Computed values

[PET-OMat-S (machine-learned potential)] HfVTiN3 in No. 156: lowest zone-centre optic mode frequency (negative when imaginary) = 121.3 cm-1
[GW (G0W0 from PBEsol)] AlB3N3P in No. 25, at 4.5 GPa: calculated direct band gap = 1.836 eV
[DFT (PBE)] Pb2ZrSnO6 in P4mm, P4mm order with 33% unlike pairs: ρ_calc = 8.196 g cm⁻³, ⟨d_NN⟩ = 2.162 angstrom
[DFT-LDA] NaAlSi in P4/nmm, +2.25% biaxial strain in the (001) plane: lowest zone-centre optic mode frequency (negative when imaginary) = 116.5 cm-1